r2SCAN+D4 run on trigonal ordered InP0.5Sb0.5 (space group #156) finished: DOS near EF (about ±0.2 eV) = 0.025 states/eV per atom
SCAN run on cubic TiFeLaCaO6 (space group #216) (remark: doubtful: the run may have ended in a false, metastable or unconverged electronic or spin state) finished: DOS near EF (about ±0.2 eV) = 0.617 states/eV per atom, spin polarisation near the Fermi level = -39.92 %, largest local magnetic moment (spin contribution) = 2.183 μB
DFT-r2SCAN run on CoNi3Ge2Si2 (space group Pm), on the lattice of PdNi3Ge2Si2 finished: DOS near EF (about ±0.2 eV) = 0.306 states/eV per atom
DFT-PBEsol run on hexagonal TiClF (space group #194) finished: DOS near EF (about ±0.2 eV) = 0.696 states/eV per atom, spin polarisation near the Fermi level = 53.55 %, largest local magnetic moment (spin contribution) = 0.855 μB
SCAN run on orthorhombic ordered Sn0.5Si1.5GeC (space group #25), +3% biaxial strain parallel to (001) finished: DOS near EF (about ±0.2 eV) = 0.222 states/eV per atom, total energy per atom referenced to zero strain = 16.48 meV atom⁻¹, mean in-plane normal stress in the tension-positive convention = 5.014 GPa
DFT-PBE run on hexagonal platinum gold cadmium germanide (Pt2Au2CdGe) (space group #187) finished: DOS near EF (about ±0.2 eV) = 0.397 states/eV per atom
DFT-PBE run on B2 AuLu finished: DOS near EF (about ±0.2 eV) = 0.484 states/eV per atom, mean magnitude of the group velocity on the Fermi surface = 7.191 10⁵ m/s, isotropic shear modulus μ (Hill approximation) = 35.89 GPa, Young's modulus E in the Hill approximation = 95.73 GPa, C11 = 135.8 GPa, C12 = 75.84 GPa
DFT-PBE run on tetragonal lead zirconium niobium oxide (Pb2ZrNbO6) (space group #123) finished: DOS near EF (about ±0.2 eV) = 0.328 states/eV per atom
DFT-PBEsol run on RbCeOSe (space group Pmm2), +1.2% biaxial strain in the (001) plane finished: DOS near EF (about ±0.2 eV) = 1.528 states/eV per atom, mean magnitude of the group velocity on the Fermi surface = 0.421 10⁵ m/s, spin polarisation near the Fermi level = 97.75 %, largest local magnetic moment (spin contribution) = 0.758 μB, total energy per atom referenced to zero strain = 1.394 meV atom⁻¹, mean in-plane normal stress in the tension-positive convention = 0.567 GPa
DFT-PBEsol run on Sn3SiGe4 (space group Cm) finished: DOS near EF (about ±0.2 eV) = 0.116 states/eV per atom
DFT-PBE run on monoclinic manganese aluminum antimonide (Mn2AlSb) (space group #4), under biaxial strain of +1.6% in the (100) plane, other dimensions fixed finished: DOS near EF (about ±0.2 eV) = 0.575 states/eV per atom, spin polarisation near the Fermi level = -31.23 %, largest local magnetic moment (spin contribution) = 2.453 μB, total energy per atom referenced to zero strain = 6.117 meV atom⁻¹, mean in-plane normal stress in the tension-positive convention = 3.688 GPa
PBE+D3(BJ) run on hexagonal hafnium chloride (HfCl3) (space group #193) (remark: doubtful) finished: DOS near EF (about ±0.2 eV) = 0.369 states/eV per atom
DFT (LDA) run on GeInSbSe4 (space group I-4m2) finished: DOS near EF (about ±0.2 eV) = 0.217 states/eV per atom
DFT-r2SCAN run on CaCu5-type Ni5La (space group #191) finished: DOS near EF (about ±0.2 eV) = 0.729 states/eV per atom, spin polarisation near the Fermi level = -57.02 %, largest local magnetic moment (spin contribution) = 0.454 μB
PW91 run on ZrTiSi4 (space group Amm2), -3.6% biaxial strain in the (100) plane finished: DOS near EF (about ±0.2 eV) = 0.233 states/eV per atom
DFT-r2SCAN run on cubic Ru (space group #229) finished: DOS near EF (about ±0.2 eV) = 1.841 states/eV per atom, mean magnitude of the group velocity on the Fermi surface = 3.913 10⁵ m/s